rev-vdW-DF2 predicts that Ru(C2H5)Cp(CO)2 adsorbed on Ru(0001) precovered with 10.1 H per nm² (slab cell with a surface area of 1.59 nm²) (remark: the search may have missed a lower arrangement of the layer) has a net Bader charge of the adsorbate of -0.65 e, an adsorption-induced work function shift Δφ of -0.81 eV and a largest harmonic frequency of the adsorbed species of 3167 cm⁻¹.

r2SCAN+rVV10 gives GaMe3 adsorbed on α-quartz SiO2(0001) with 9.7 geminal silanols per nm² (associative (non-dissociative) adsorption at 0.70 nm⁻²) a net Bader charge of the adsorbate of -0.01 e and a vacuum energy level shift on adsorption of 0.10 eV.

r2SCAN+rVV10 predicts that WF6 on θ-TaN(0001) capped by one full layer of NH standing in for the next N layer (associative (non-dissociative) adsorption at 1.12 nm⁻²) (remark: the program warned about an electronic state; an idealized termination) has a net Bader charge of the adsorbate of -0.58 e, a ΔWF on adsorption of 2.24 eV and a magnitude of the net Hirshfeld spin moment on the adsorbate of 0.58 μ_B.

rev-vdW-DF2 gives NH surface species on a CoSi2(111) slab with silicon termination a net Bader charge of the adsorbate of -1.28 e, an adsorption-induced work function shift Δφ for a surface area of 1.12 nm² per adsorbate of -0.30 eV and a largest harmonic frequency of the adsorbed species of 3371 cm⁻¹.

rev-vdW-DF2 predicts that SiIOCH3 adsorbed on Si-terminated NbSi2(10-12) (remark: the surface itself rearranges; some starts fell apart, so it may be short-lived) has a net Bader charge of the adsorbate of -0.40 e, an adsorption-induced work function shift Δφ for a surface area of 1.53 nm² per adsorbate of -0.26 eV and a largest harmonic frequency of the adsorbed species of 3021 cm⁻¹.

rev-vdW-DF2 predicts that SiH2Cl2 adsorbed on Ni/Si-terminated NiSi(111) precovered with 0.6 iPr-dad per nm² (1.54 nm² cell, iPr-dad: 1,4-diisopropyl-1,4-diazabutadiene) has a net Bader charge of the adsorbate of -0.10 e, an adsorption-induced work function shift Δφ of 0.32 eV and a largest harmonic frequency of the adsorbed species of 2182 cm⁻¹.

rev-vdW-DF2 gives TiH(NH2) adsorbed on N/Ti-terminated TiN(100) a net Bader charge of the adsorbate of -0.08 e, an adsorption-induced work function shift Δφ for a surface area of 1.07 nm² per adsorbate of -0.04 eV and a largest harmonic frequency of the adsorbed species of 3435 cm⁻¹.

rev-vdW-DF2 predicts that ring-C5 adsorbed on Rh(111) (ring-C5: a ring of bare carbon atoms) has a net Bader charge of the adsorbate of -1.02 e, an adsorption-induced work function shift Δφ for a surface area of 1.01 nm² per adsorbate of 0.09 eV and a largest harmonic frequency of the adsorbed species of 1004 cm⁻¹.

rev-vdW-DF2 gives MoBr3 adsorbed on Mo(110) with an O precoverage of 8.0 nm⁻² (slab cell with a surface area of 1.12 nm²) (remark: the layer rearranges into a higher form than its reference, and a lower one may exist) a net Bader charge of the adsorbate of -0.53 e, an adsorption-induced work function shift Δφ of -0.31 eV and a largest harmonic frequency of the adsorbed species of 240 cm⁻¹.

r2SCAN+rVV10 predicts that NbCl5/hydroxylated anatase TiO2(001), terminal OH density 4.7 nm⁻² (associative (non-dissociative) adsorption at 0.78 nm⁻²) (remark: the real surface's reconstruction is left out) has a net Bader charge of the adsorbate of -0.08 e and a vacuum energy level shift on adsorption of 0.48 eV.

rev-vdW-DF2 gives atomic H adsorbed on Al-terminated θ-CuAl2(001) precovered with 4.8 N(CH3)2 per nm² (slab cell with a surface area of 1.46 nm²) (remark: the surface itself rearranges; the search may have missed a lower arrangement of the layer) a net Bader charge of the adsorbate of -0.65 e, an adsorption-induced work function shift Δφ of -0.02 eV and a largest harmonic frequency of the adsorbed species of 1369 cm⁻¹.

r2SCAN+rVV10 gives HCl on an initially clean (110) surface of GaAs (associative (non-dissociative) adsorption at 0.74 nm⁻²) (remark: at best metastable, as a reacted form is lower in r2SCAN+rVV10) a net Bader charge of the adsorbate of 0.02 e and a vacuum energy level shift on adsorption of -0.29 eV.

rev-vdW-DF2 gives CH3C surface species on an Al3Ta(110) slab with aluminum termination a net Bader charge of the adsorbate of -1.77 e, an adsorption-induced work function shift Δφ for a surface area of 1.4 nm² per adsorbate of 0.03 eV and a largest harmonic frequency of the adsorbed species of 2938 cm⁻¹.

r2SCAN+rVV10 gives MeOH adsorbed on amorphous HfO2 with 6.7 F per nm² (associative (non-dissociative) adsorption at 0.84 nm⁻²) (remark: one small patch, and a learned potential made the glass; the surface is metastable, as it has a lower form; a bond of the surface opens) a net Bader charge of the adsorbate of 0.07 e and a vacuum energy level shift on adsorption of -0.54 eV.

rev-vdW-DF2 predicts that CH3CH2CH2C surface species on an Al3Ti(110) slab with aluminum termination has a net Bader charge of the adsorbate of -1.76 e, an adsorption-induced work function shift Δφ for a surface area of 1.4 nm² per adsorbate of -0.18 eV and a largest harmonic frequency of the adsorbed species of 2999 cm⁻¹.

r2SCAN+rVV10 gives Nb(OEt)5 adsorbed on bare Cu(111) (associative (non-dissociative) adsorption at 0.67 nm⁻²) a net Bader charge of the adsorbate of -0.17 e and a ΔWF on adsorption of -1.33 eV.

rev-vdW-DF2 gives CCHCHC(C)CHC adsorbed on the Ir(111) surface a net Bader charge of the adsorbate of -0.96 e, an adsorption-induced work function shift Δφ for a surface area of 1.03 nm² per adsorbate of -0.97 eV and a largest harmonic frequency of the adsorbed species of 3082 cm⁻¹.

r2SCAN+rVV10 gives 3-hexyne adsorbed on amorphous Si3N4 with 4.3 NH2 and 4.3 NH per nm² (associative (non-dissociative) adsorption at 0.86 nm⁻²) (remark: one small patch, and a learned potential made the glass; the surface is metastable, as it has a lower form; at best metastable, as a reacted form is lower in r2SCAN+rVV10) a net Bader charge of the adsorbate of 0.00 e and a vacuum energy level shift on adsorption of -0.07 eV.

r2SCAN+rVV10 gives N2 on bare alpha-Al2O3(0001) (associative (non-dissociative) adsorption at 0.73 nm⁻²) a net Bader charge of the adsorbate of -0.02 e and a vacuum energy level shift on adsorption of -0.34 eV.

r2SCAN+rVV10 predicts that HNEt2 adsorbed on bare RuAl(110) (associative (non-dissociative) adsorption at 1.00 nm⁻²) has a net Bader charge of the adsorbate of 0.07 e and a ΔWF on adsorption of -1.38 eV.

r2SCAN+rVV10 gives SiMe3(NEt2) adsorbed on Si0.5Ge0.5(100)-(2×1), with one H on each dimer atom (coverage 0.82 per nm², intact) (remark: one random arrangement of the alloy) a net Bader charge of the adsorbate of -0.01 e and a vacuum energy level shift on adsorption of -0.19 eV.

rev-vdW-DF2 gives the Mo2N(001) slab (β phase, Mo/N termination) with Mo(NH)(OH)Cl adsorbed a net Bader charge of the adsorbate of -1.00 e, an adsorption-induced work function shift Δφ for a surface area of 1.08 nm² per adsorbate of -0.01 eV and a largest harmonic frequency of the adsorbed species of 3606 cm⁻¹.

rev-vdW-DF2 predicts that CH3N(CH)N adsorbed on the Pt(111) surface has a net Bader charge of the adsorbate of -0.09 e, an adsorption-induced work function shift Δφ for a surface area of 1.29 nm² per adsorbate of -1.07 eV and a largest harmonic frequency of the adsorbed species of 3085 cm⁻¹.

rev-vdW-DF2 predicts that surface-bound Ti(CH2)Cl3 on silicon-terminated C54-TiSi2(111) has a net Bader charge of the adsorbate of -1.07 e, an adsorption-induced work function shift Δφ for a surface area of 1.36 nm² per adsorbate of 0.55 eV and a largest harmonic frequency of the adsorbed species of 3014 cm⁻¹.